Task: estimate the r²SCAN result for Co5Si in P4/mmm, #123.
Answer: site moments (Si) -0.04 μB

Q: What does r²SCAN give for FeNb4P in P4/mcc, #124?
A: The site moments (Nb) is -0.08 μB and the site moments (Fe) is 1.83 μB.